Computed values

low-density amorphous InGaZnO₄ (4.75 g/cm³), O atom (bonded to 2 Ga and 1 Zn; 2.73 Å from the defect) at an O vacancy (charge +2; the missing O was bonded to 1 In, 1 Ga and 1 Zn; nearest metals Zn at 1.7 Å, In at 2.3 Å, Ga at 2.3 Å, Ga at 3.3 Å and Zn at 3.5 Å) by r2SCAN (remark: not checked against measurements; a learned potential made the glass; without the cell's charged background, about 0.2 eV higher per unit of positive charge; with the core hole its sign may differ) => initial-state oxygen 1s core-electron binding energy minus its mean value in the film without defects 0.40 eV, initial-state O 1s core-level binding energy shift relative to the same atom in the defect-free structure 0.20 eV